r2SCAN on HSE06 geometries run on monoclinic HfO2 (P21/c), N on O's site next to N on O's site, charge +1, spin 1/2, on the O site with 3 Hf at a mean 2.08 Å and the O site with 3 Hf at a mean 2.08 Å, about C1 symmetry, nucleus: Hf with 5 O at 2.09 to 2.17 Å and 2 N at 2.10 to 2.19 Å, 2.1 Å from the atom with the most spin (remark: the isotropic part lacks core polarization) finished: isotropic ¹⁷⁷Hf hyperfine coupling a = -11.3 MHz, axial ¹⁷⁷Hf hyperfine coupling b (A∥ = a + 2b) = 1.53 MHz